MoO(H2O)N adsorbed on the Mo/N-terminated (001) surface of β-Mo2N by optB88-vdW//rev-vdW-DF2 (remark: the same calculation in rev-vdW-DF2 missed its lab check) => formation energy relative to Mo(s), NH3(g), H2O(g) and H2(g) -1.65 eV
CCHC adsorbed on CO-precovered Ru(0001) with 3.9 CO per nm², lateral cell area: 1.02 nm² by r2SCAN+rVV10//rev-vdW-DF2 (remark: the same calculation in rev-vdW-DF2 missed its lab check on clean surfaces) => formation energy referenced to gas-phase CH4 and H2 3.69 eV, E_ads − E_ads(clean surface), positive if weaker 0.09 eV